[r2SCAN+rVV10] Zn3NiS5 (P-6m2): net magnetic moment = 0.00 μB/atom
[r²SCAN] LiNdBe2F8 (P21), (1 0 0) surface: surface energy = 0.36 J/m2
[r²SCAN] Ti8Si (Cmmm): volume = 16.9 Å³/atom
[r²SCAN] BaSrHfFePN2H (P4/nmm): bulk modulus = 74 GPa
[r²SCAN] Ti2MnN (P63/mmc): bulk modulus = 131 GPa
[r2SCAN+rVV10] VPS3 (C2/m): net magnetic moment = 0.00 μB/atom
[r²SCAN] RhF2 (P21/c): density = 5.94 g/cm³, energy above competing phases = 221 meV/atom, cohesive energy = 3.79 eV/atom
[HSE06] Cs3AuSn4 (P-4m2): calculated band gap = 0.79 eV
[r²SCAN] Cr6CN3 (R3): bulk modulus = 188 GPa
[HSE06] ZnNi4O8 (R-3m): largest atomic moment = 1.70 μB, magnetisation = 0.00 T, lead of parallel spins over the best other order = -8 meV per magnetic atom
[r²SCAN] GdCoGe (P4/nmm): formation energy = -0.60 eV/atom
[r²SCAN] Pd7RhSe8 (P-4): largest atomic moment = 0.68 μB, magnetisation = 0.00 T, size of the spin polarisation at Fermi level = 0.00 %, lead of parallel spins over the best other order = -8 meV per magnetic atom
[r²SCAN] BaPd5Bi3 (Cmcm): density = 10.22 g/cm³, energy above competing phases = 31 meV/atom, cohesive energy = 3.73 eV/atom, states at Fermi level = 0.43 per eV per atom
[r²SCAN] RhPdCu2 (Fm-3m): density = 10.73 g/cm³, energy above competing phases = 132 meV/atom, cohesive energy = 4.28 eV/atom, states at Fermi level = 1.36 per eV per atom
[r2SCAN+rVV10] Al2O2(CO3) (P21): calculated least direct gap = 5.30 eV
[r2SCAN+rVV10] h-BN: bulk modulus = 145 GPa; vs experiment: bulk modulus 36.5 GPa (hexagonal)
[r²SCAN] CaSc2Ni (Pmc21): largest atomic moment = 0.08 μB, magnetisation = 0.03 T, size of the spin polarisation at Fermi level = 5 %
[r²SCAN] KCuFe2Se4·H2O (P41): largest altermagnetic splitting = 0.26 eV, mean altermagnetic splitting = 0.073 eV, lead of the best altermagnetic order over the best other = 0.1 meV per magnetic atom
[r²SCAN] BaPdO2 (R-3): net magnetic moment = 0.00 μB/atom
[r²SCAN] Sc2W (I4/mcm): volume = 21.5 Å³/atom
[r²SCAN] Sc3GaO4 (P-3m1): density = 3.73 g/cm³, energy above competing phases = 346 meV/atom, cohesive energy = 6.24 eV/atom, states at Fermi level = 0.19 per eV per atom
[AMSET (on r2SCAN's bands)] ZnGa2SnN4 (Pmn21), light: 520, lifetime: 1, gap: HSE06, bands: semilocal: mobility of electrons in the cell = 1996.5 cm²/(V s), mobility of holes in the cell = 87.5 cm²/(V s)
[r²SCAN] Mn2Co2C (P4/mmm): net magnetic moment = 1.90 μB/atom
[r2SCAN+rVV10] ScGaSb2 (Pmm2): net magnetic moment = 0.00 μB/atom